crystal  symmetry  system  method  remark  result
GaN(0001) with a full mixed monolayer on the first-layer Ga atoms (75% OH, 25% H2O)  -  band of the Ga-O stretch of OH bonded to Ga (mixed with the torsion of OH bonded to Ga; motion of the slab's own bonds; 10 modes per cell), 1.0 nm² cell  DFT-PBEsol  the slab has an unscreened polarization field  intensity-weighted mean harmonic frequency 580 cm^-1
a-MoO3 (4.1 OH/nm², model of Mo native oxide) vs. a-SiO2 (4.1 OH/nm²)  -  initial uptake of HfCl4 after the inhibitor butylphosphonic acid (100 Pa; a layer with a one-molecule gap in each cell wherever it stays), precursor at 10 Pa  transition-state theory on r²SCAN+rVV10 (no better than guessing on published processes)  this method missed its lab check on sticking probabilities; first steps on ideal surfaces, not a film's selectivity; one patch of a glass that a learned potential made; the slab has a lower form; this approach missed its lab check on selectivity; uptake on SiO2 may be too high; uptake on oxidised Mo is rough  log₁₀ of the uptake-rate ratio of oxidized Mo to SiO2 at 150 °C 0.0; log₁₀ of the uptake-rate ratio of oxidized Mo to SiO2 at 250 °C 0.0; log₁₀ of the uptake-rate ratio of oxidized Mo to SiO2 at 350 °C 0.0
bare W(110) surface  -  reaction OctSH → C8H17S* + H* (by C-H scission; OctSH = 1-octanethiol), 1.48 nm² cell  optB88-vdW//r²SCAN+rVV10  not checked against measurements  reaction energy with the products still adsorbed, referenced to the separated reactants -2.41 eV
H/Ge(100)-(2×1) at 1 ML coverage (one H on each dimerized Ge)  -  band of the wag of CH2 bonded to C and N (mixed with the umbrella of CH3 bonded to C; 3 modes per cell) at the reacting site after the step Ge-H* + Hf(NEtMe)4 → Ge-Hf(NEtMe)3* + HNEtMe, 1.3 nm² cell  DFT-PBEsol  the product may have lower forms  intensity-weighted mean harmonic frequency 1313 cm^-1
zinc telluride  F-43m  coherent twin boundary with (111) as the twin plane, a rotation twin, under 3% compressive strain along the plane's normal, counting the work against that constant stress  DFT (r2SCAN)  not checked against measurements  planar fault energy 16.7 mJ/m²
bare Ru(0001) surface  -  tricarbonyl(trimethylenemethane)ruthenium adsorbed on a full inhibitor layer of ethanethiol (bound by EtSH → C2H5S* + ½ H2; 6.3 per nm²), 1.57 nm² cell  r²SCAN+rVV10  not checked against measurements  E_ads of the molecule (negative = bound) -0.43 eV
bare Mo(110) surface  -  reaction Mo(NMe2)4 → Mo(NMe2)3* + NMe2* (Mo(NMe2)4 = tetrakis(dimethylamido)molybdenum) at a full inhibitor layer of (dimethylamino)trimethylsilane (bound by SiMe3(NMe2) → SiC5H14N* + ½ H2; 2.0 per nm²), less one molecule per cell,, 1.54 nm² cell  r²SCAN+rVV10  not checked against measurements  transition-state level, with the zero of energy at the separated reactants -2.97 eV; ΔE‡ (from the adsorbed state) 0.13 eV; shift of the transition-state energy by the inhibitor, inhibited less uninhibited surface, each at its best site 1.30 eV; reaction energy with the products still adsorbed, referenced to the separated reactants -3.57 eV
Al(Me-amd) adsorbed on Rh(111)  -  Me-amd: N,N'-dimethylacetamidinate  rev-vdW-DF2  this method missed its lab check  formation energy relative to Al(s), CH4(g), NH3(g) and H2(g) 1.34 eV
gaseous pentaethoxoniobium (Nb(OEt)5)  -  C atom (bonded to 2 H, O and C; one of 5 alike), isolated molecule  RPBE ΔSCF on r²SCAN+rVV10 geometries  its lab check passed, but lacked some of these elements  EB(C 1s) (E_vac = 0, calibrated to one experimental line) 291.51 eV; ΔBE(C 1s) vs. gas-phase CH4 (reference C bonded to 4 H) 0.67 eV
aluminum  Fm-3m  random distribution of interstitial hydrogen, 5.8 per 100 lattice sites  DFT-PBEsol  -  density of states at the Fermi level 0.38 states/(eV atom)
ZrF4 (β polymorph), (100) surface  -  reaction Zr* + 4 F* + 3 HBr(g) → Zr vacancy + ZrFBr3(g) + 3 HF(g) at a top Zr atom (originally bonded to 6 F), 1.54 nm² cell  HSE06-D3(BJ)//r²SCAN+rVV10  r2SCAN+rVV10 missed its lab check on which materials etch  overall ΔE per removed atom 3.43 eV
gaseous GeMe3(O2CH)⁻  -  doublet, in loosely held pieces, anion of: (formato)trimethylgermane  ωB97X-D3(BJ)  the ion is at best metastable  q_Hirshfeld(Ge) 0.23 e; Hirshfeld atomic spin population of germanium 0.71
aqueous [Mn(H3SiO4)(H2O)5]⁺  -  octahedral, sextet, ligand bound by 1 O, protonated at O ×3; ligand, in any protonation state: silicate  ωB97M-V/SMD//B3LYP-D4 with no outer waters  -  Wiberg bond order between manganese and the coordinating oxygen of the ligand 0.26; Mn–OH2 Wiberg bond index 0.14
low-density amorphous InGaZnO4 (4.75 g/cm³)  -  O atom (bonded to 2 In, 1 Ga and 1 Zn; 3.06 Å from the defect) at an O vacancy holding one H (charge +1; as H on metal; the missing O was bonded to 3 In; nearest metals In at 2.2 Å, In at 2.2 Å, In at 3.0 Å, Zn at 3.2 Å and In at 3.7 Å)  HSE06 on r²SCAN geometries  such values missed their lab check; a learned potential made the glass  NQCC C_Q for ¹⁷O -3.36 MHz
removal of one fluorine atom from an isolated SnFCl2 molecule to leave SnCl2  -  -  CCSD(T)//ωB97X-D3(BJ)  not checked against measurements  BDE(0 K) 2.86 eV
H/Si(001)-(2×1) with rebonded SB-type steps  -  reaction Ge2H6(g) + H* → GeH3* + GeH4(g) (exchange with a surface group; the molecule's Ge atom gives one of its own H atoms to the leaving group, and takes the surface's) at a surface Si atom that is rebonded to a step, 4.73 nm² cell  rev-vdW-DF2//r²SCAN+rVV10  not checked against measurements  binding energy before reaction (negative if bound) -0.36 eV; energy of the separated products relative to the separated reactants -0.16 eV; reaction energy ΔE, separated reactants → adsorbed products (before desorption) -0.38 eV; desorption energy of the gaseous product 0.22 eV
tungsten mononitride  Pm-3m  Al diffusing interstitially  DFT (r2SCAN)  a structure wasn't relaxed in its final electronic state  net atomic charge of Al from Bader analysis, lowest-energy state 2.55 e; local magnetic moment on Al in the most stable configuration 0.0 μ_B; defect-induced volume change upon relaxation, lowest-energy state 7.5 Å^3; shortest Al–N interatomic distance in the most stable configuration 1.96 Å
Ga2O3 in non-crystalline form  -  reaction Ga-O + H2O → Ga-OH + H-O of one molecule with one Ga-O bond, at one 1.84 Å bond picked as typical, with the attacked Ga bonded to 4 O, and the leaving O to 3 Ga at angles of 114° and 114° to the bond  PBE0-D3(BJ) on r²SCAN+rVV10 geometries  the same calculation in r2SCAN+rVV10 missed its lab check on reaction energies; a learned potential made the glass; other bonds change too; the search is unsure in glasses with a metal; the attacked bond doesn't fully break  product-state energy with the free molecule plus empty glass as the zero of energy (negative = more stable) -0.04 eV
SiHCl adsorbate on NiSi2(111), Si-terminated  -  -  rev-vdW-DF2  this method missed its lab check  formation energy (gas-phase references: SiH4, HCl, H2) -1.17 eV
TiI4* + AlI3* -> AlI4* + TiI3* on Al-terminated Al3Ti (110)  -  -  optB88-vdW//rev-vdW-DF2  the same calculation in rev-vdW-DF2 missed its lab check; the program warned about an electronic state; close to its periodic image, so may depend on the cell's size; only an estimate, as no saddle converged; further bonds break past the saddle  activation energy relative to the separately adsorbed reactants 1.41 eV
an isolated pair of neutral Rb and Hf atoms  -  lowest electronic state found, classical scattering by the repulsive part of the potential, by centre-of-mass energy  scalar-relativistic CCSD(T)  not checked against measurements  σMT(E = 100 eV) 5.19 Å²; σMT(E = 300 eV) 3.23 Å²; σMT(E = 1000 eV) 1.79 Å²; σMT(E = 3000 eV) 0.996 Å²
a-SiO2 slab with 4.1 surface OH per nm²  -  reaction O-H* + Ru(acac)2(CO)2 → O-Ru(acac)(CO)2* + Hacac (Ru(acac)2(CO)2 = bis(acetylacetonato)dicarbonylruthenium) at a full inhibitor layer of acetic acid (bound by AcOH + OH* → C2H3O2* + H2O; 3.4 per nm²), less one molecule per cell,, 1.45 nm² cell, gas at 10 Pa  transition-state theory on optB88-vdW//r²SCAN+rVV10  not checked against measurements; one patch of a glass that a learned potential made; the slab has a lower form; with estimated vibrations  lg(r_net / s⁻¹) per site, competing pathways excluded, T = 150 °C -4.7; lg(r_net / s⁻¹) per site, competing pathways excluded, T = 250 °C -4.4; lg(r_net / s⁻¹) per site, competing pathways excluded, T = 350 °C -4.3
the gas-phase ion-pair formation e⁻ + W(vinyl)Cl5 → WCl5⁻ + C2H3⁺ + e⁻  -  -  ωB97M-V//ωB97X-D3(BJ)  not checked against measurements; far from the other functionals  thermodynamic threshold (T = 0 K) 6.11 eV
zincite (zinc oxide)  -  Nb substituting for Zn, charge +3, no free-carrier scattering, averaged over directions  r²SCAN + T-matrix and Boltzmann transport  this method missed its lab check on dopants that give free carriers; the defect's scattering is probably a little low; the change in the bonds probably reaches beyond the atoms calculated  300 K lattice thermal conductivity at a defect density of 1E17 cm-3 48.0 W/m·K; phonon heat conductivity for 1 × 10¹⁸ defects per cubic centimetre at room temperature 47.0 W/m·K; lattice thermal conductivity κl (300 K, 1e19 defects/cm³) 40.8 W/m·K; lattice thermal conductivity at room temperature for a defect concentration of 1 × 10²⁰ cm⁻³ 23.3 W/m·K; κph (T = 300 K, n_def = 1 × 10²¹ cm⁻³) 8.56 W/m·K